First-principles data

| Formula | Symmetry | Theory | Result |
|---|---|---|---|
| Ag3Rh2Mg3 | No. 189 | r2SCAN | ε′(633 nm) -7.6; imaginary part of the dielectric function at 633 nm 14 |
| PuK4O5 | No. 2 | r2SCAN+U | Pu local moment 2.09 μ_B |
| Hf2AlFeCa3SiO12 | No. 122 | r2SCAN+U | enthalpy of formation -3.4 eV/atom |
| Ga3FeY | No. 221 | r2SCAN | Ga–Ga nearest-neighbor distance 2.63 Å; first-neighbor distance r(Fe–Ga) 2.64 Å; first-neighbor distance r(Y–Ga) 2.95 Å |
| Sr4Bi2O | I4mm | r2SCAN+rVV10 | number of electrons in occupied 6s states per Bi atom 1.8; barycentre of the filled part of the Bi 6s band referenced to the valence band edge E_v -9.78 eV; number of electrons in occupied 6p states per Bi atom 4.9; barycentre of the filled part of the Bi 6p band referenced to the valence band edge E_v -1.22 eV; number of electrons in occupied 2p states per O atom 5.4; barycentre of the filled part of the O 2p band referenced to the valence band edge E_v -3.25 eV |
| C7H5AgN4 | P21/c | r2SCAN+rVV10 | number of electrons in occupied 1s states per H atom 0.7; barycentre of the filled part of the H 1s band referenced to the valence band edge E_v -5.70 eV |
| CeCa2Cl8 | No. 12 | r2SCAN+rVV10 | zz component of the Ca electric-field-gradient tensor in its principal axis system -1.75 ×10²¹ V/m²; Ca quadrupolar asymmetry parameter η_Q 0.88; unsigned quadrupole coupling constant (QCC) of Ca 1.73 MHz; highest NQR transition frequency for Ca 0.340 MHz; zz component of the Ce electric-field-gradient tensor in its principal axis system 8.14 ×10²¹ V/m²; Ce quadrupolar asymmetry parameter η_Q 0.96 |
| ThLiNS | No. 129 | r2SCAN shifted to the HSE06 gap | real part of the refractive index at 589 nm with the electric field perpendicular to c 2.60; refractive index along the c axis at 589 nm 2.53 |
| Ni3Zr2 | No. 64 | r2SCAN | spectral width of the indefinite-permittivity range 0.00 eV; mean imaginary dielectric constant ε₂ due to interband transitions at wavelengths of 800 to 2500 nm 49 |
| AlIn5Ca6 | No. 65 | r2SCAN | CIE L* 81; colour parameter a* 10; b* (CIELAB color) -1; C*_ab 10 |
| Sn4Pd3ScLa2 | No. 115 | r2SCAN | average La Bader charge 1.57 e; average Sc Bader charge 1.51 e; average Pd Bader charge -1.04 e; average Sn Bader charge -0.38 e |
| Ga2Pd2YBa | No. 164 | r2SCAN | shear modulus 14.4 GPa; Young's modulus 40.1 GPa; Poisson's ratio 0.40; volumetric mass density 6.81 g/cm3; bulk modulus 63.0 GPa; Ranganathan–Ostoja-Starzewski anisotropy index 0.52 |
| Mn23Th6 | No. 225 | r2SCAN | density of states at the Fermi energy 0.55 per eV per atom |
| Pt2YBa3O9 | No. 164 | r2SCAN | Pt local moment 0.17 μ_B |
| Ag2Pd8Ni | No. 12 | r2SCAN | theoretical band-gap energy 0.0 eV |
| Cu5Sc6Ge | No. 71 | r2SCAN | elastic stiffness constant C11 166 GPa; elastic stiffness constant C12 75.3 GPa; elastic stiffness constant C13 50.8 GPa; elastic stiffness constant C22 142 GPa; elastic stiffness constant C23 71.4 GPa; elastic stiffness constant C33 155 GPa |